Calculated properties

Crystal, Space group, System, Method, Remark, Result
interstitial S inside the layer in free-standing monolayer 1T-HfS2, -, -, rev-vdW-DF2, the same atoms are lower as another defect; depends on the cell's size; not checked against measurements, formation energy in the 0 charge state from α-S 3.55 eV; formation energy at q = 0 under hafnium-rich conditions 5.91 eV; formation energy at q = 0 under sulfur-rich conditions 3.55 eV
wurtzite BeO, "P63mc, #186", "H on the O site (HO), q = -1, H displaced from the lattice site on relaxation, similar to a vacancy–interstitial complex", HSE06, -, on-site force constant of H along the softest direction 7.9 eV/Å²; on-site IFC of H (intermediate axis) 10.3 eV/Å²; H self-force constant along the stiffest principal axis 20.7 eV/Å²
neutral Kr atom interacting with a second neutral Kr atom in vacuum, -, "state: lowest found, energy reference: free atoms", scalar-relativistic Hartree-Fock, the same calculation in r2SCAN missed its lab check on noble gases' repulsion below 80 eV, interaction potential at an internuclear distance of 0.7 Å 664.3 eV; interaction potential at an internuclear distance of 0.8 Å 415.1 eV; interaction potential at an internuclear distance of 0.9 Å 275.6 eV; interaction potential at an internuclear distance of 1 Å 189.5 eV; interaction potential at an internuclear distance of 1.1 Å 132.2 eV; interaction potential at an internuclear distance of 1.2 Å 93.63 eV
"methylated a-SiO2 slab modeling SiOCH, bearing 2.8 Si-CH3 groups and 1.4 OH groups per nm²", -, "reaction O-H* + Ru(chd)(CO)3 → O-Ru(CO)3(chd·H)* (Ru(chd)(CO)3 = tricarbonyl(1,3-cyclohexadiene)ruthenium) at a full inhibitor layer of acetic acid (bound by AcOH + OH* → C2H3O2* + H2O; 0.7 per nm²), 1.45 nm² of surface per supercell", rev-vdW-DF2//r2SCAN+rVV10, not checked against measurements; one patch of a glass that a learned potential made; the slab may have a lower form, "final-state energy with products adsorbed, relative to reactants at infinite separation 1.93 eV"
amorphous In-Ga-Zn oxide (In:Ga:Zn = 1:4:1), -, "O atom (bonded to 2 Ga and 2 Zn; 2.60 Å from the defect) at an O vacancy (charge 0; the missing O was bonded to 3 Ga; nearest metals Ga at 1.5 Å, Ga at 1.7 Å, Ga at 2.3 Å, Ga at 3.1 Å and Zn at 3.1 Å)", LAK on r2SCAN geometries, such values missed their lab check; a learned potential made the glass, C_Q(¹⁷O) 3.08 MHz
gaseous TeH(SiH3), -, name: hydrido(silyl)tellurium, ωB97M-V//ωB97X-D3(BJ), not checked against measurements, IE_v 8.69 eV; AIE 8.49 eV; electron affinity (adiabatic) 0.06 eV; VDE (anion) 1.38 eV
gaseous RhH(SiHCl2)Cl(PF3), -, -, ωB97X-D3(BJ), -, dipole moment μ 2.74 D
wurtzite GaN doped with 16.7% La on the cation sites, -, "zero stress, single Ga40La8N48 SQS, monodomain state", LDA, the same calculation in r2SCAN+rVV10 missed its lab check, "piezoelectric strain constant d33 5.9 pm/V; piezoelectric strain constant d31 -3.1 pm/V; piezoelectric strain constant d15 -7.6 pm/V; d33,f of a substrate-clamped film along the c axis 3.60 pm/V"
O vacancy with added 2 H near the interface of SiO2 on the polar faces of 4H-SiC, -, "depth 0.9 Å from interface 1 into amorphous SiO2, 4H-SiC Si face (0001)", HSE06, one site in one model, "M_tot (spin) for charge state +1 1 μ_B; maximum on-site spin moment from Hirshfeld partitioning, on Si, charge state +1 0.47 μ_B"
methyl-terminated OSG (SiCOH) with Me/Si ≈ 0.33 (Si30C10O55H30 cell), -, "reaction Si-CH3 + H2O → Si-OH + CH4 of one molecule with one Si-CH3 bond, 3 typical bonds, averaged", PBE0-D3(BJ) on r2SCAN+rVV10 geometries, the same calculation in r2SCAN+rVV10 missed its lab check on reaction energies; the glass is a bond-switching model, "net reaction energy (zero at infinitely separated molecule and glass, byproduct evolved as free gas, exothermic negative) -1.01 eV"
hydroxylated alpha-phase Al2O3 (0001) with 15.3 × 10¹⁴ bridging OH groups per cm², -, "C atom (in C3H7Cl2Si; bonded to 2 H, C and Si) of the adsorbed product of the step O-H* + Si(nPr)Cl3 → O-Si(nPr)Cl2* + HCl, θ = 0.73 nm⁻²", HSE06 ΔSCF on r2SCAN+rVV10 geometries, not checked against measurements; the product may have lower forms, "core-level C 1s binding-energy shift (relative to C bonded to 2 H, C and Si in gaseous Si(nPr)Cl3) -2.24 eV"
"BMe3 adsorbed on Si(100)-(2×1), with one H on each dimer atom", -, "coverage 0.85 per nm², intact", RPBE-D3//r2SCAN+rVV10, not checked against measurements, "adsorption energy, defined as E(adsorbate/surface) − E(surface) − E(free adsorbate) -0.28 eV"
adsorbate-free Ir(111), -, "intact adsorbed H2S, θ = 0.98 nm⁻²", r2SCAN on r2SCAN+rVV10 geometries, "at best metastable, as a reacted form is lower", Φ (with adsorbate) 4.78 eV
an O dangling bond (backed by one Si) near the interface of SiO2 on Si0.75Ge0.25(110) strained to Si, -, 5.8 Å into the amorphous SiO2 from interface 1, HISS, one site in one model; one charge is only metastable; the same calculation in HSE06 missed its lab check, 0/-1 trap level above the Si0.75Ge0.25 valence band edge -0.45 eV
tetragonal PbTiO3(001) film (space group P4mm) between two short-circuited RuO2-terminated SrRuO3(001) electrodes, -, "17 cation planes thick, ending in PbO, cubic perovskite SrRuO3 strained to fit the film, abrupt single-domain model, with Ba in place of all the outermost cations at its top interface, polarized toward the top interface", RPBE on r2SCAN+rVV10 geometries, "the same calculation in HSE06 missed its lab check; carriers spilled into the film in r2SCAN+rVV10, so barriers and fields reflect a pinned band edge, not the interface", electron SBH at the interface on the tail side of the polarization vector 0.93 eV; n-type Schottky barrier with polarisation pointing towards the interface -0.28 eV; φBp at the interface where P points from the electrode into the film 0.74 eV; EF − EV at the interface that the polarisation points towards 1.95 eV
clean Ge(001)-2×1, -, "reaction Si3H8(g) → Si2H5* + SiH3* (dissociative adsorption; the two halves go to facing atoms of two dimer rows) at whichever two nearby dimer atoms give the lowest path (bare Ge and bare Ge), 2.56 nm² cell", r2SCAN+rVV10, this method missed its lab check on barriers, forward reaction barrier from the adsorbed state 0.53 eV; apparent barrier referenced to separated reactants -0.14 eV; backward reaction barrier 1.49 eV; max(Ej − Ei) over all states i and later states j of the reaction path 0.53 eV
β-Si3N4, "P63/m, #176", "Mg at an interstitial site (Mg_{i}), q = +2, defect density 1×10²⁰ cm⁻³, without phonon-carrier scattering, orientational average", PBEsol (partly with r2SCAN force constants) + T-matrix and Boltzmann transport, "the same calculation in r2SCAN missed its lab check on dopants that give free carriers; the defect's scattering is probably a little low; this method makes the pure crystal's conductivity far too high; rough, as an atom is too loosely held to be harmonic", lattice thermal conductivity κL at 300 K for a boundary mean free path of 20 nm 20.2 W/(m K); lattice thermal conductivity κL at 300 K for a boundary mean free path of 100 nm 45.1 W/(m K); lattice thermal conductivity κL at 300 K for a boundary mean free path of 1000 nm 84.2 W/(m K)
"strained Si0.75Ge0.25(001)-(2×1):H, lattice-matched in plane to Si (strain −1.0%)", -, "reaction GeH4(g) + H* → GeH3* + H2(g) (exchange with a surface group; the molecule's Ge atom gives one of its own H atoms to the leaving group, and takes the surface's) at a surface Si atom, slab model with a 2.36 nm² lateral cell", r2SCAN+rVV10, one random arrangement of the alloy; other bonds change too, "r(Ge-Si), bond formed, in the product geometry 2.37 Å; r(Ge-H), bond formed, in the product geometry 1.53 Å"
reaction CHCHCHCHCHCC* + O* → CCHCHCHCHCC* + OH* on the Mo(110) surface, -, -, RPBE//rev-vdW-DF2, not checked against measurements, energy of reaction with all species adsorbed separately 0.77 eV
wurtzite GaN, P63mc, "In on Ga's site next to a vacancy of N, net spin 1 μB at charge +2 and 0 μB at charge +1", HISS, such values missed their lab check, "relaxation energy in charge state +2, from the equilibrium geometry of charge state +1 0.79 eV; Huang-Rhys parameter for charge state +2, from the relaxed geometry of charge state +1 33; effective vibrational quantum ħΩ at charge +2 along the generalized coordinate Q between charge states +2 and +1 21 meV; relaxation energy in charge state +1, from the equilibrium geometry of charge state +2 0.92 eV; Huang-Rhys parameter for charge state +1, from the relaxed geometry of charge state +2 34; effective vibrational quantum ħΩ at charge +1 along the generalized coordinate Q between charge states +2 and +1 24 meV"
dissociative electron attachment to gas-phase Co(CO)(NO)(N2) producing Co(CO)(N2)⁻ and NO, -, -, B2GP-PLYP-D3(BJ)//ωB97X-D3(BJ), not checked against measurements, 0 K thermochemical limit for the reaction 1.19 eV
Σ19 (116)[1-10] symmetric tilt grain boundary in fcc Rh, -, -, r2SCAN, -, d_min(Rh-Rh) 2.49 Å
rutile GeO2, P42/mnm, "vacancy of Ge, charge -2, spin 1, about Ci symmetry, nucleus: Ge with 6 O at 1.74 to 1.96 Å, 1.9 Å from the atom with the most spin, mean of 2 alike", r2SCAN on HSE06 geometries, -, CQ(⁷³Ge) 32.5 MHz; spin density integrated over the atom's Voronoi cell -0.008 electrons
"a 3-atom W cluster on Si0.5Ge0.5(100)-(2×1), with one H on each dimer atom", -, "lowest form found, including any reaction with the surface", r2SCAN+rVV10, "an atom lies within the surface; it reacts with the surface, and a lower structure may well be missing", "shortest W-W distance in the cluster 2.46 Å; closest contact with a surface H atom 1.72 Å; Bader net charge on the supported cluster (positive = electron-deficient) 2.12 e; μ_spin(cluster), Hirshfeld 0.0 μ_B; adhesion energy relative to the free cluster frozen in its supported geometry (positive = bound) 10.88 eV"